Calculations on Ge on Ti's site in amorphous Ti47N33O20 (mean over sites) with PBEsol on r2SCAN geometries (remark: not checked against measurements; a learned potential made the glass; some hops don't start from their lowest state; sites were chosen for an easy hop of the host's atom) yield a defect-pair binding energy with a neighbouring V_Ti (positive: attractive, negative: repulsive) of 0.18 eV, an activation barrier for a jump into an adjacent vacant Ti site of 0.55 eV and a Q − Q<sub>self</sub> for the vacancy hop, with Ti as the self-diffusing atom (barrier difference less binding) of -0.72 eV.